DFT results

## alpha-Si$_3$N$_4$ (P31c)
DFT (PBE) results
electron band mass: 0.70 m_0
measured: Si3N4 (amorphous): electron mass = 0.5 m_e (film, approximate value)

## TiPtSi$_2$ (Pmn2$_1$), (100) face, 8.1 Å film
optB88-vdW results
computed band gap: 0.00 eV

## Sn2Ge3SiN8 (Pm), neutral N vacancy (site 7 of 8), 28-atom cell, from the pure elements
SevenNet-l3i5 (machine-learned potential) results
formation energy: 0.51 eV

## MgZn$_7$O$_8$ (Pm), neutral O vacancy (VO) (site 2 of 8), 32-atom cell, from the pure elements
MACE-MPA-0 (machine-learned potential) results
formation energy: 4.77 eV

## CoNi2Si6 (P-3m1), In substituting for Si (next to 4 Ni), 16.7% In
DFT (PBEsol) results
electronic density of states near the Fermi level (within about 0.4 eV): 0.250 states/eV per atom

## Ni$_2$MnGa (I4/mmm), (100) face, 5.6 Å film
DFT (PBEsol) results
net magnetization: 1.06 μ_B/atom

## Ga2Al2N3As (P3m1), Hg substituting for Al (next to 4 N), 1 in 8
DFT (PBE) results
substitutional energy: 3.67 eV

## In$_2$Te$_5$ (I4/m)
DFT (PBEsol) results
stiffness matrix element C33: 53.90 GPa
stiffness matrix element C44: 12.16 GPa
highest phonon frequency at q = 0 for the cell used in the calculation: 187.3 cm^-1
Poisson's ratio ν$_H$ in the Hill approximation: 0.192
polycrystalline longitudinal sound velocity: 2.542 km/s
speed of sound (shear waves, polycrystal): 1.569 km/s

## ZrTi$_3$O$_8$ (Pm)
hybrid DFT (HSE06) results
computed band gap: 4.67 eV

## Zn4S3Se (Pmm2), As substituting for Se, 1 in 4
mBJ results
total magnetization of the cell: 1 μ_B
largest atomic spin magnetic moment: 0.320 μ_B

## MoW$_2$N$_3$ (R32), P on the N site (PN), 1 in 12
DFT (PBE) results
electronic density of states near the Fermi level (within about 0.4 eV): 0.517 states/eV per atom

## 1T-PtTe$_2$, (10$\bar{1}$0) face, 10.5 Å film
DFT-LDA results
remark: doubtful: it includes the strain energy of another functional's geometry
surface energy per unit area: 0.78 J/m²

## Li$_4$GeS$_4$ (Cmcm)
HSE06@PBE results
computed band gap: 3.03 eV
measured: Li4GeS4 (orthorhombic, Pnma): band gap = 4.13 eV

## zinc-blende CdS (F-43m), (110) surface, 6.2 Å film
HSE06@PBE results
E$_{vac}$ − E$_{CBM}$: 3.83 eV
measured: CdS (P63mc): electron affinity = 4.5 eV (approximate value)

## LiPtF6 (R-3), neutral Li interstitial, 32-atom cell, from the pure elements
DFT (PBEsol) results
formation energy: -5.24 eV

## Na2LiN3O6 (Imm2)
DFT (PBEsol) results
remark: doubtful
hole conductivity effective mass (directional harmonic mean): 4.369 m_0